- CHCOH/Rh(100): detailed balance with unit sticking on optB88-vdW//rev-vdW-DF2 (remark: the same calculation in rev-vdW-DF2 missed its lab check on binding energies) log10 k<sub>des</sub> (s⁻¹) at 200 °C -22.5, log10 k<sub>des</sub> (s⁻¹) at 300 °C -15.5, log10 k<sub>des</sub> (s⁻¹) at 400 °C -10.5
- Al/Ru-terminated RuAl(110) with adsorbed Ru(CO)<sub>5</sub>: detailed balance with unit sticking on RPBE//rev-vdW-DF2 (remark: the same calculation in rev-vdW-DF2 missed its lab check on binding energies; a pose with a barely broken bond is lower; some starts fell apart, so it may be short-lived) log10 k<sub>des</sub> (s⁻¹) at 200 °C -3.6, log10 k<sub>des</sub> (s⁻¹) at 300 °C 0.3, log10 k<sub>des</sub> (s⁻¹) at 400 °C 3.1
- SiH4 adsorbed on Si/Ti-terminated C54-TiSi2(131) (axes a < b < c): detailed balance with unit sticking on optB88-vdW//rev-vdW-DF2 (remark: the same calculation in rev-vdW-DF2 missed its lab check on binding energies; some starts fell apart, so it may be short-lived) log10 k<sub>des</sub> (s⁻¹) at 200 °C 5.5, log10 k<sub>des</sub> (s⁻¹) at 300 °C 7.3, log10 k<sub>des</sub> (s⁻¹) at 400 °C 8.5
- AlH2(N(CH3)2) adsorbed on Al/Cu-terminated η2-CuAl(001) (axes b < c < a): detailed balance with unit sticking on optB88-vdW//rev-vdW-DF2 (remark: the same calculation in rev-vdW-DF2 missed its lab check on binding energies) log10 k<sub>des</sub> (s⁻¹) at 200 °C -8.9, log10 k<sub>des</sub> (s⁻¹) at 300 °C -4.2, log10 k<sub>des</sub> (s⁻¹) at 400 °C -0.9